Computed values

r2SCAN+rVV10 gives the reaction CHO2* → CHO* + O* at a full inhibitor layer of HCOOH (bound by HCOOH → CHO2* + ½ H2; 7.4 per nm²) on bare W(110) surface (1.48 nm² cell) a C–O separation at the saddle point for the bond that breaks of 1.98 Å and a minimum possible magnitude of the transition state's imaginary frequency of 268 1/cm.